First-principles data

Compound, Space group, Case, Method, Remark, Result
Heusler LuPd2In, Fm-3m, (331) surface, r2SCAN, -, surface energy per unit area 1.36 J m⁻²
CaTi(BO3)2, P-31c, -, r2SCAN, -, average volume per atom 10.5 Å³ per atom
LiPbF3, "R3m, No. 160", (10-11) face, r2SCAN, may be polar, surface energy per unit area 0.66 J m⁻²
CaBeO2, P3121, compare: mixture, LDA, -, volume V calculated within the local density approximation (LDA) 10.03 Å³ per atom; LDA formation energy -3.183 eV atom⁻¹